LiGdHg14Be4Se20 [P1], (101) surface by r2SCAN+rVV10 → surface energy 0.4 J/m2
BaPbHf2O6 [R3], (02-21) surface by DFT-r2SCAN → surface energy 1.3 J/m2
La3Lu3MoSn2(11-21) surface [P-62m] by DFT-r2SCAN → surface energy 1.1 J/m2
TaW2Pd [P42/mmc], (211) surface by DFT-r2SCAN → surface energy 2.7 J/m2
V32N3(20-1) surface [P2/m] by DFT-r2SCAN → surface energy 2.9 J/m2
T′-phase La2CuO4(102) surface by r2SCAN+U+rVV10 (remark: may be polar) → surface energy 1.3 J/m2
MnFe6Co(11-23) surface [R-3m] by DFT-r2SCAN → surface energy 2.5 J/m2
Hf7AsO16(211) surface [P1] by DFT-r2SCAN → surface energy 1.3 J/m2
Mg2TlSn2As5(101) surface [P-4] by r2SCAN+rVV10 → surface energy 0.8 J/m2
ScNiPd4Pt8(2-11) surface [P-1] by DFT-r2SCAN → surface energy 1.6 J/m2
Th2O2S(0001) surface [P-3m1] by DFT-PBEsol → surface energy 0.9 J/m2
Ta36AuSi17C18 [P-6m2], (0001) surface by DFT-r2SCAN → surface energy 2.4 J/m2